Simulation summary

calcium copper silicide CaCu₃Si₂ (No. 194) by SevenNet-0 (machine-learned potential) → energy relative to the P6/mmm structure -10.87 meV/atom
Eu-Mg compound EuMg₅ (No. 65) by LDA+U+SOC (remark: not the ground state; doubtful: it includes the strain energy of another functional's geometry) → energy relative to the P6/mmm structure 21.30 meV/atom